[r2SCAN] BaRuPF (P4/nmm): formation energy per atom = -2.23 eV atom⁻¹
[r2SCAN] CaHgSn (P63/mmc): formation energy per atom = -0.53 eV atom⁻¹
[r2SCAN] stibiotantalite (TaSbO4): formation energy per atom = -2.42 eV atom⁻¹
[r2SCAN] lithium europium germanide Li2EuGe (Pmmn): formation energy per atom = -0.49 eV atom⁻¹
[r2SCAN] Ba-Pd-In compound BaPd2In2 (P4/nmm): formation energy per atom = -0.68 eV atom⁻¹
[r2SCAN] ordered Ni2Sb0.5As0.5 (Imma): formation energy per atom = -0.10 eV atom⁻¹
[r²SCAN+rVV10] La6CoCl10 (P-1): formation energy per atom = -2.28 eV atom⁻¹
[r2SCAN] La3CO2 (Fddd): formation energy per atom = -2.17 eV atom⁻¹
[r2SCAN] Ag-Zr-Al compound Ag2ZrAl (Fm-3m): formation energy per atom = -0.17 eV atom⁻¹
[r2SCAN] Sc-Mn-Ga compound Sc6MnGa2 (P-62m): formation energy per atom = -0.35 eV atom⁻¹
[r2SCAN] La-Pt-Al compound LaPtAl6 (P4/mmm): formation energy per atom = -0.66 eV atom⁻¹
[r²SCAN+U] Sr4FeRh2O9 (P321): formation energy per atom = -2.28 eV atom⁻¹
[r2SCAN] Na5H7Se4O18 (P-1): formation energy per atom = -1.20 eV atom⁻¹
[r²SCAN+rVV10] rubidium thallium cerium selenide RbTl3Ce2Se6 (C2/m): formation energy per atom = -1.27 eV atom⁻¹
[r2SCAN] zirconium tantalum ruthenium silicide Zr2TaRu5Si2 (P4/mbm): formation energy per atom = -0.76 eV atom⁻¹
[r²SCAN+rVV10] LaCuPBr (R-3m): formation energy per atom = -1.39 eV atom⁻¹
[r2SCAN] Li4Y3US8 (R-3m): formation energy per atom = -2.02 eV atom⁻¹
[r2SCAN] V-Co-Ni-Pt compound VCoNiPt (Pmmm): formation energy per atom = -0.28 eV atom⁻¹
[r²SCAN+rVV10] FrGdCdTe3 (Cmcm): formation energy per atom = -1.27 eV atom⁻¹
[r2SCAN] Fe-Cu-Al compound Fe2CuAl3 (P4/mmm): formation energy per atom = -0.21 eV atom⁻¹
[r2SCAN] Mn-Ni-Pt compound MnNi6Pt5 (Cmmm): formation energy per atom = -0.19 eV atom⁻¹
[r²SCAN+U] tavorite-type Li2FeVP2O8F2: formation energy per atom = -2.60 eV atom⁻¹
[r2SCAN] Ni14GeSb (P4/mmm): formation energy per atom = -0.04 eV atom⁻¹
[r2SCAN] La-Ru-Au-In compound La2RuAuIn (P2_1/m): formation energy per atom = -0.61 eV atom⁻¹